Q: What does ωB97M-V/SMD//B3LYP-D4 give for the third transition state (TS3) in the mechanism by which H3PO4 breaks the Ga–P bond of Ga(OH)2(H2O)-PH2 (a cluster representing GaP) in water (2 further explicit waters, etchant at 1 mol/L, a path on which the metal first binds the new group; at this point: Ga-P breaks)?
A: The Wiberg bond index of the Ga–P bond to the leaving group is 0.23, the IAO charge on the central Ga atom is 1.31 e and the partial charge on the leaving phosphorus from intrinsic atomic orbital analysis is 0.12 e.